We ran derived from the RPA on a second structure type (on r2SCAN's orbitals) on half-Heusler BiNiMg (space group F-43m, no. 216) and found that its magnitude of the RPA energy difference from the ZrBeSi-type phase is 195 meV atom⁻¹. When YPtBi (space group F-43m) is calculated with derived from the RPA on a second structure type (on r2SCAN's orbitals), the magnitude of the RPA energy difference from the ZrBeSi-type phase is 268 meV atom⁻¹.